First-principles data

RuAl(110) with a terrace Cl coverage of 4.0 nm⁻², etch step *RuCl3 + *Cl → RuCl4(g) (the Ru is an adatom, and takes Cl from the terrace), surface unit cell of 1.00 nm² / r²SCAN+rVV10 (remark: not checked against measurements; r2SCAN+rVV10's magnetism here may be an artefact) / surface reaction energy before product desorption -0.50 eV